Ba2BiTaO6 (C2/m, No. 12)
functional: MS2
remark: doubtful
hole mass (harmonic mean over directions): 0.399 m_e

C10H5Cl2NO2 (P-1, No. 2), at 2 GPa
functional: PBE0
computed band gap: 4.4 eV

TaPt2S3Se3 (Cm, No. 8), +1.2% (100) biaxial strain
functional: r2SCAN+D3(BJ)
longest distance from Ta to its first shell of neighbours: 3.039 Å
strain normal to the (100) plane: -1.293 %

TeBr (P-1, No. 2), in the TeI lattice
functional: r2SCAN+D3(BJ)
hole mass (harmonic mean over directions): 2.285 m_e

KLiZnTe2 (I-4m2)
functional: HSE06
remark: doubtful
hole mass (harmonic mean over directions): 0.586 m_e

RbKHgTe (F-43m, No. 216)
functional: MGGAC
remark: doubtful
mean electron effective mass: 0.42 electron masses

YbAu2 (P6/mmm)
functional: r2SCAN
bulk modulus: 78 GPa

Ag2BiAsSe4 (Imma), at 3 GPa
functional: r2SCAN
lattice constant a: 7.863 Å
lattice constant b: 8.069 Å
lattice constant c: 11.24 Å
density: 7.593 g/cm³
mean distance to the nearest neighbour: 2.779 Å
shortest distance from Ag to its first shell of neighbours: 2.741 Å

CuClI (P21/m, No. 11)
functional: rev-vdW-DF2
density of states within about 0.2 eV of the Fermi level: 1.251 states/eV per atom

Cu2MnSiSe4 (Pmn21, No. 31)
functional: r2SCAN
net magnetic moment: 0.6 μB per atom

C10H6S2 (P-1, No. 2)
functional: rVV10
mean electron effective mass: 1.49 electron masses

Zn6S5Te (C2, No. 5)
functional: r2SCAN
density: 4.503 g/cm³
mean distance to the nearest neighbour: 2.359 Å
lattice constant a: 12.31 Å
lattice constant b: 5.506 Å
lattice constant c: 7.797 Å
β of the conventional cell: 108.4 °